Calculated properties

When Mn substituting for Nb (6-fold site) in Nb2V2C3 (R3m) (1 in 8) is calculated with mBEEF, the average DOS within approximately ±0.4 eV of the Fermi level is 0.527 states/eV per atom.
We ran MVS on the (11-20) surface plane of Ni3Si4 (No. 166) (9.0 Å thick) and found that its vacuum work function is 5.02 eV.
We ran PBEsol+D3(BJ) on the (11-20) surface plane of Hg2ZnSe3 (No. 156) (4.2 Å thick) and found that its CBM depth below vacuum is 3.89 eV.
We ran DFT-PBEsol on LaBiO3 (Pnma) and found that its directionally averaged hole effective mass (harmonic mean) is 1.226 m0, its Voigt–Reuss–Hill shear modulus is 35.56 GPa, its VRH-averaged elastic modulus E is 94.76 GPa, its Poisson's ratio from the Hill-averaged bulk and shear moduli is 0.332 and its vL (polycrystal) is 4.255 km s⁻¹.
When Sr3PtAl3Sn2 (No. 189) is calculated with DFT-HSE06, the computed band gap Eg is 0.00 eV.
When Pd substituting for Zn in Y5Zn2Bi (I4/mcm) (1 in 8) is calculated with DFT-r2SCAN, the average DOS within approximately ±0.4 eV of the Fermi level is 0.774 states/eV per atom.
When the (11-20) surface plane of IrNi2Sb6 (No. 162) (9.9 Å thick) is calculated with DFT-r2SCAN, the average nearest-neighbor distance is 2.517 Å, the slab thickness between the outermost nuclei is 8.844 Å and the minimum interatomic distance is 2.448 Å.
When neutral H in an interstitial position (H_{i}) in Zr7In (No. 225) (In-rich limit, 32-atom supercell) is calculated with DFT (LDA) (remark: doubtful: it includes the strain energy of another functional's geometry), the formation energy is -1.09 eV.